When AlN (wurtzite), In content 16.7% of cation sites ((0001) thin film, in-plane biaxial strain -3%, one Al40In8N48 quasirandom supercell, homogeneous ferroelectric switching along the path through the planar h-BN-like configuration) is calculated with LDA (remark: not checked against measurements), the ferroelectric switching energy barrier is 716.9 meV per formula unit, the energy of the switched state relative to the initial state, with the dopant sites unchanged is 0.4 meV per formula unit and the ½ΔP on switching, c-axis component is 147.2 μC cm⁻².
We ran LAK on r²SCAN geometries on a Ga atom (neighbours O at 1.82, 1.87 and 1.94 Å; nearest metal Zn at 2.88 Å; 1.89 Å from the defect) with the most spin in its sphere at an O vacancy (charge +1; the missing O was bonded to 1 In, 1 Ga and 1 Zn; nearest metals Ga at 1.9 Å, Zn at 2.3 Å, In at 2.6 Å, Zn at 3.0 Å and In at 3.5 Å) in amorphous In-Ga-Zn oxide (In:Ga:Zn = 4:2:3) (remark: not checked against measurements; a learned potential made the glass; it may ionize in a larger cell; the isotropic part lacks core polarization; this form is never the stable one in HSE06) and found that its Ga-69 isotropic HFCC is 2942 MHz, its ⁶⁹Ga principal hyperfine coupling (smallest in magnitude) is 2861 MHz, its ⁶⁹Ga hyperfine coupling Ayy (intermediate-magnitude principal value) is 2861 MHz and its largest-magnitude ⁶⁹Ga A-tensor principal component is 3105 MHz.
When polar orthorhombic (Pca21) HfO2 with Sr on 3.12% of the cation sites and compensating vacancies on 1.56% of the O sites (stress-free, one quasi-random Hf31SrO63 cell) is calculated with r²SCAN+rVV10, the effective coordination number around Sr is 6.3, the d_mean(Sr), bond length is 2.435 Å, the effective coordination number around Hf is 6.7, the d_mean(Hf), bond length is 2.128 Å, the effective coordination number around O is 3.4 and the d_mean(O), bond length is 2.129 Å.
We ran r²SCAN + T-matrix and Boltzmann transport on Mn on the Ga site (Mn_Ga) in GaN (defect charge -1, spin moment 5 μB, concentration 1·10²⁰ cm⁻³, neglecting scattering by free electrons and holes) (remark: this method missed its lab check on dopants that give free carriers; the defect's scattering is probably a little low; leaves out scattering by the defect's spin or reorientation) and found that its κL (⊥ c, 300 K) is 170 W/m-K and its lattice thermal conductivity along the c axis at room temperature is 171 W/m-K.
When the intermediate in the aqueous oxidation of the Si-H bond of Si(SiH3)(PH2)(OH)-H (a cluster model of silicon with phosphorus) by HO2⁻ (3 further explicit waters, etchant at 1 mol/L, multistep oxidation; at this point: adduct) is calculated with ωB97M-V/SMD//B3LYP-D4, the Wiberg index of the scissile Si–H bond to the leaving group is 0.85, the IAO atomic charge at the Si centre is 0.99 e and the leaving-hydrogen IAO charge is -0.21 e.
We ran PBEsol ΔSCF on r²SCAN geometries on a Ti atom (bonded to 1 C at 1.99 Å and 5 N at 2.09 to 2.32 Å; bonded to the added C; 2.0 Å into the electrode from the electrode's outer plane) at interstitial C (in the electrode's outer plane) in a stack of TiN(001)/amorphous HfO2/TiN(001) with an excess of 5.2 O atoms nm⁻² (remark: atoms' shifts narrowly missed their lab check; one small model of the interface; the stack has a lower, rebuilt form; includes a wider rearrangement of the stack; atoms move off their sites) and found that its Ti 2p CLS vs. the same atom with the defect absent is -0.19 eV, its initial-state Ti 2p binding energy shift relative to the same atom in the defect-free structure is -0.37 eV and its final-state contribution to the Ti 2p core-level shift relative to the same atom without the defect is 0.18 eV.
We ran LAK on TaNiB2 in Pnma (at the r2SCAN equilibrium geometry, lattice constants ordered b < a < c) and found that its ballistic-limit conductance per cross-sectional area, current crossing the (111) plane is 0.348 ×10¹⁵ S/m².
When a C atom (in CF2; bonded to 2 F, and to O and Si of the surface) of reacted CF2 (inserted into a surface Si-O bond) on amorphous SiO2 with 4.1 OH per nm² (coverage 0.69 per nm²) is calculated with HSE06 ΔSCF on r²SCAN+rVV10 geometries (remark: not checked against measurements; one small patch, and a learned potential made the glass; the surface is metastable, as it has a lower form; other products may be lower), the shift in C 1s core ionisation energy relative to carbon attached to 2 F in CF2 gas is -2.22 eV.